[r²SCAN+rVV10] (10-14) surface of NiCl2, reaction Ni* + 2 Cl* + DME(g) → Ni vacancy + NiCl2(DME)(g) (DME = 1,2-dimethoxyethane) at a top Ni atom (originally bonded to 5 Cl), 1.44 nm² surface cell (remark: not checked against measurements): ΔE_rxn per atom removed (overall reaction) = 1.95 eV
[rev-vdW-DF2//r²SCAN+rVV10] β-ZrF4 (-111) facet, reaction Zr* + 4 F* + 2 C2H6(g) → Zr vacancy + ZrF2(C2H5)2(g) + 2 HF(g) at a top Zr atom (originally bonded to 6 F), 1.80 nm² surface cell (remark: r2SCAN+rVV10 missed its lab check on which materials etch): ΔE_rxn per atom removed (overall reaction) = 6.92 eV
[r²SCAN+rVV10] clean a-HfO2, reaction Hf* + 4 Hhfac(g) → Hf vacancy holding 4 H + Hf(hfac)4(g) at a top Hf atom (originally bonded to 5 O), 1.19 nm² surface cell (remark: this method missed its lab check on which materials etch; one patch of a glass that a learned potential made): ΔE_rxn per atom removed (overall reaction) = -4.68 eV
[r²SCAN+rVV10] Rh bulk crystal in Fm-3m, etch reaction Rh(s) + Hhfac(g) → Rh(hfac)(g) + 0.5 H2(g) (remark: a structure isn't fully relaxed; another spin state is close in energy): ΔE_rxn per atom removed (overall reaction) = 4.00 eV
[rev-vdW-DF2//r²SCAN+rVV10] bulk solid LiF in Fm-3m, etch reaction LiF(s) + CH4(g) → Li(CH3)(g) + HF(g) (remark: only r2SCAN+rVV10 has a lab check's verdict): ΔE_rxn per atom removed (overall reaction) = 5.36 eV
[ωB97M-V//r²SCAN+rVV10] F-covered bixbyite In2O3(111) with 3.4 F atoms per nm², reaction In* + 3 F* + 2 Sn(acac)2(g) → In vacancy + InF(acac)2(g) + 2 SnF(acac)(g) at a top In atom (originally bonded to 3 O and 3 F), 1.78 nm² surface cell (remark: r2SCAN+rVV10 missed its lab check on which materials etch): ΔE_rxn per atom removed (overall reaction) = 4.96 eV
[r²SCAN+rVV10] ScF3(100) at its sixfold site, reaction Sc* + 3 F* + 2 HCl(g) → Sc vacancy + ScFCl2(g) + 2 HF(g) at a top Sc atom (originally bonded to 6 F), 1.62 nm² cell (remark: this method missed its lab check on which materials etch; includes a rearrangement of the surface; the vacancy's form may be peculiar to r2SCAN+rVV10): ΔE_rxn per atom removed (overall reaction) = 4.81 eV
[rev-vdW-DF2//r²SCAN+rVV10] bulk PdCl2 in Pnnm, etch reaction PdCl2(s) + PMe3(g) → PdCl2(PMe3)(g) (remark: only r2SCAN+rVV10 has a lab check's verdict): ΔE_rxn per atom removed (overall reaction) = -0.39 eV
[ωB97M-V//r²SCAN+rVV10] pristine wurtzite ZnO(10-10), reaction Zn* + 2 CH3SH(g) → Zn vacancy holding 2 H + Zn(SCH3)2(g) at a top Zn atom (originally bonded to 3 O), 1.34 nm² surface cell (remark: r2SCAN+rVV10 missed its lab check on which materials etch): ΔE_rxn per atom removed (overall reaction) = -0.24 eV
[rev-vdW-DF2//r²SCAN+rVV10] Ir bulk crystal in Fm-3m, etch reaction Ir(s) + 2 Hacac(g) → Ir(acac)2(g) + H2(g) (remark: only r2SCAN+rVV10 has a lab check's verdict): ΔE_rxn per atom removed (overall reaction) = 2.74 eV
[rev-vdW-DF2//r²SCAN+rVV10] (100) surface of HfF4, reaction Hf* + 4 F* + 2 Hacac(g) → Hf vacancy + HfF2(acac)2(g) + 2 HF(g) at a top Hf atom (originally bonded to 6 F), 1.52 nm² surface cell (remark: r2SCAN+rVV10 missed its lab check on which materials etch): ΔE_rxn per atom removed (overall reaction) = 2.34 eV
[r²SCAN+rVV10] (110) surface of MgF2, reaction Mg* + 2 F* + 2 Hhfac(g) → Mg vacancy + Mg(hfac)2(g) + 2 HF(g) at a top Mg atom (originally bonded to 5 F), 1.58 nm² surface cell (remark: this method missed its lab check on which materials etch): ΔE_rxn per atom removed (overall reaction) = 4.31 eV
[rev-vdW-DF2//r²SCAN+rVV10] bulk HfF4 in C2/c, etch reaction HfF4(s) + HCl(g) → HfF3Cl(g) + HF(g) (remark: only r2SCAN+rVV10 has a lab check's verdict): ΔE_rxn per atom removed (overall reaction) = 2.18 eV
[RPBE//r²SCAN+rVV10] AlOF in amorphous form, reaction Al* + 3 F* + 2 Zn(C2H5)2(g) → Al vacancy + AlF(C2H5)2(g) + 2 ZnF(C2H5)(g) at a top Al atom (originally bonded to 4 F and 2 O), rebuilt surface geometry, in-plane cell area 1.39 nm² (remark: r2SCAN+rVV10 missed its lab check on which materials etch; one site of one small amorphous model): ΔE_rxn per atom removed (overall reaction) = 4.27 eV
[rev-vdW-DF2//r²SCAN+rVV10] bulk solid ZnF2 in P42/mnm, etch reaction ZnF2(s) + 2 HBr(g) → ZnBr2(g) + 2 HF(g) (remark: only r2SCAN+rVV10 has a lab check's verdict): ΔE_rxn per atom removed (overall reaction) = 0.64 eV
[ωB97M-V//r²SCAN+rVV10] fluorinated β-Ga2O3 (010) surface with an F coverage of 11.6 nm⁻², reaction Ga* + 3 F* + N2H4(g) → Ga vacancy + GaF3(N2H4)(g) at a top Ga atom (originally bonded to 3 F and 2 O), 1.37 nm² surface cell (remark: not checked against measurements; the surface is metastable, as it has a lower form): ΔE_rxn per atom removed (overall reaction) = 3.20 eV
[RPBE//r²SCAN+rVV10] bulk solid AlF3 in R-3c, etch reaction AlF3(s) + H(Me2amd)(g) → AlF2(Me2amd)(g) + HF(g) (Me2amd = N,N'-dimethylacetamidinate) (remark: only r2SCAN+rVV10 has a lab check's verdict): ΔE_rxn per atom removed (overall reaction) = 1.56 eV
[RPBE//r²SCAN+rVV10] bulk solid CuCl2 in C2/m, etch reaction CuCl2(s) + 2 HI(g) → CuI2(g) + 2 HCl(g) (remark: only r2SCAN+rVV10 has a lab check's verdict): ΔE_rxn per atom removed (overall reaction) = -0.33 eV
[rev-vdW-DF2//r²SCAN+rVV10] bulk solid CuO in P21/c, etch reaction CuO(s) + 2 Hacac(g) → Cu(acac)2(g) + H2O(g) (remark: only r2SCAN+rVV10 has a lab check's verdict; r2SCAN+rVV10 distorts this crystal's cell): ΔE_rxn per atom removed (overall reaction) = 0.20 eV
[ωB97M-V//r²SCAN+rVV10] bulk solid CaF2 in Fm-3m, etch reaction CaF2(s) + NH3(g) → CaF2(NH3)(g) (remark: only r2SCAN+rVV10 has a lab check's verdict): ΔE_rxn per atom removed (overall reaction) = 3.63 eV
[r²SCAN+rVV10] YF3(010), reaction Y* + 3 F* + 2 H(Me2amd)(g) → Y vacancy + YF(Me2amd)2(g) + 2 HF(g) (Me2amd = N,N'-dimethylacetamidinate) at a top Y atom (originally bonded to 8 F), 1.66 nm² cell (remark: this method missed its lab check on which materials etch): ΔE_rxn per atom removed (overall reaction) = 6.99 eV
[r²SCAN+rVV10] CoCl2(10-14), reaction Co* + 2 Cl* + NH3(g) → Co vacancy + CoCl2(NH3)(g) at a top Co atom (originally bonded to 5 Cl), 1.49 nm² cell (remark: not checked against measurements): ΔE_rxn per atom removed (overall reaction) = 1.61 eV
[r²SCAN+rVV10] (111) surface of SrF2, reaction Sr* + 2 F* + 2 Sn(acac)2(g) → Sr vacancy + Sr(acac)2(g) + 2 SnF(acac)(g) at a top Sr atom (originally bonded to 7 F), 1.29 nm² surface cell (remark: this method missed its lab check on which materials etch): ΔE_rxn per atom removed (overall reaction) = 5.35 eV
[ωB97M-V//r²SCAN+rVV10] amorphous Al2O3 film surface carrying 7.2 fluorine atoms per nm², reaction Al* + 3 F* + 3 Hacac(g) → Al vacancy + Al(acac)3(g) + 3 HF(g) at a top Al atom (originally bonded to 2 O and 2 F), 1.11 nm² surface cell (remark: r2SCAN+rVV10 missed its lab check on which materials etch; one patch of a glass that a learned potential made; the surface is metastable, as it has a lower form): ΔE_rxn per atom removed (overall reaction) = 1.82 eV
[rev-vdW-DF2//r²SCAN+rVV10] bulk MgCl2 in R-3m, etch reaction MgCl2(s) + 2 iPrOH(g) → Mg(OiPr)2(g) + 2 HCl(g) (remark: only r2SCAN+rVV10 has a lab check's verdict): ΔE_rxn per atom removed (overall reaction) = 4.02 eV
[RPBE//r²SCAN+rVV10] bulk Ni in Fm-3m, etch reaction Ni(s) + 2 Hhfac(g) → Ni(hfac)2(g) + H2(g) (remark: only r2SCAN+rVV10 has a lab check's verdict; a structure isn't fully relaxed; another spin state is close in energy): ΔE_rxn per atom removed (overall reaction) = 0.46 eV
[rev-vdW-DF2//r²SCAN+rVV10] InF3(01-12), reaction In* + 3 F* + 3 SiCl4(g) → In vacancy + InCl3(g) + 3 SiFCl3(g) at a top In atom (originally bonded to 6 F), 1.17 nm² cell (remark: r2SCAN+rVV10 missed its lab check on which materials etch): ΔE_rxn per atom removed (overall reaction) = 1.10 eV
[rev-vdW-DF2//r²SCAN+rVV10] bulk solid Y2O3 in Ia-3, etch reaction 1/2 Y2O3(s) + 3 HCl(g) + pyridine(g) → YCl3(py)(g) + 1.5 H2O(g) (py = pyridine) (remark: only r2SCAN+rVV10 has a lab check's verdict): ΔE_rxn per atom removed (overall reaction) = -0.44 eV
[RPBE//r²SCAN+rVV10] bulk solid CaO in Fm-3m, etch reaction CaO(s) + 2 H(Me2amd)(g) → Ca(Me2amd)2(g) + H2O(g) (Me2amd = N,N'-dimethylacetamidinate) (remark: only r2SCAN+rVV10 has a lab check's verdict): ΔE_rxn per atom removed (overall reaction) = 1.34 eV
[HSE06-D3(BJ)//r²SCAN+rVV10] LaF3(0001), reaction La* + 3 F* + 2 HBr(g) → La vacancy + LaFBr2(g) + 2 HF(g) at a top La atom (originally bonded to 9 F), 1.33 nm² cell (remark: r2SCAN+rVV10 missed its lab check on which materials etch): ΔE_rxn per atom removed (overall reaction) = 5.63 eV
[RPBE//r²SCAN+rVV10] fluorinated monoclinic HfO2(-111), with 18.3 F per nm², reaction Hf* + 4 F* + 3 Hhfac(g) → Hf vacancy + HfF(hfac)3(g) + 3 HF(g) at a top Hf atom (originally bonded to already come out onto the surface, 6.3 Å from its site, and has 6 F), in a rebuilt form of the surface, 1.31 nm² cell (remark: r2SCAN+rVV10 missed its lab check on which materials etch; the surface has many rebuilt forms, and lower ones may exist; the surface is metastable, as it has a lower form): ΔE_rxn per atom removed (overall reaction) = 1.86 eV
[r²SCAN+rVV10] bulk NiF2 in P42/mnm, etch reaction NiF2(s) + 2 CH4(g) → Ni(CH3)2(g) + 2 HF(g) (remark: another spin state is close in energy): ΔE_rxn per atom removed (overall reaction) = 6.04 eV